RPBE ΔSCF on r2SCAN+rVV10 geometries run on bare Mo(110), surface Mo atom (bonded to 10 Mo, and to F and N of the adsorbate; 0.1 Å above the adsorbate-free surface's top heavy atom) beside reacted NF3 (split into N (on Mo) and 3 × F (on Mo)), coverage 0.89 per nm² (remark: its lab check passed, but had no case like this; other products may be lower) finished: EB(Mo 3d5/2) (EF = 0, calibrated to one experimental line) = 227.96 eV, binding energy offset of the molybdenum 3d5/2 photoemission peak from the substrate's own peak = 0.07 eV